{"compound": "Zr6Pb3C4", "space_group": "R3m", "method": "DFT-r2SCAN", "net spin moment [μB per atom]": 0.00}
{"compound": "Tb2PbO", "space_group": "P4/nmm", "method": "DFT-r2SCAN", "remark": "4f moments left out", "net spin moment [μB per atom]": 0.00}
{"compound": "Hf24Ti7OsO64", "space_group": "Cm", "method": "DFT-r2SCAN", "remark": "the magnetic order is undecided", "net spin moment [μB per atom]": 0.02}
{"compound": "Y3RuO7", "space_group": "C2221", "method": "DFT-r2SCAN", "net spin moment [μB per atom]": 0.00}
{"compound": "monoclinic lithium metatitanate", "method": "DFT-r2SCAN", "net spin moment [μB per atom]": 0.00}
{"compound": "Mg4Cd4Zn7GeSe16", "space_group": "P-4", "method": "HSEsol", "net spin moment [μB per atom]": 0.00}
{"compound": "CsNaLiSb", "space_group": "P-3m1", "method": "r2SCAN+rVV10", "net spin moment [μB per atom]": 0.00}
{"compound": "NaLa4Rh6Ga6", "space_group": "Im-3m", "method": "DFT-r2SCAN", "net spin moment [μB per atom]": 0.00}
{"compound": "2H-BaMnO3", "space_group": "P63/mmc", "method": "r2SCAN+U", "net spin moment [μB per atom]": 0.00}
{"compound": "ScZr2Ti2N4", "space_group": "C2/m", "method": "DFT-r2SCAN", "net spin moment [μB per atom]": 0.00}
{"compound": "Co2Al5", "space_group": "P63/mmc", "method": "DFT-r2SCAN", "net spin moment [μB per atom]": 0.00}
{"compound": "WFePt2", "space_group": "Pmmn", "method": "DFT-r2SCAN", "net spin moment [μB per atom]": 0.52}
{"compound": "Ir15Ga16", "space_group": "R-3m", "method": "DFT-r2SCAN", "net spin moment [μB per atom]": 0.00}
{"compound": "Pd2CuAg", "space_group": "R-3m", "method": "DFT-r2SCAN", "net spin moment [μB per atom]": 0.00}
{"compound": "AcTh2NbO8", "space_group": "I-42m", "method": "DFT-r2SCAN", "net spin moment [μB per atom]": 0.00}
{"compound": "InPaN2", "space_group": "R3m", "method": "DFT-r2SCAN", "net spin moment [μB per atom]": 0.00}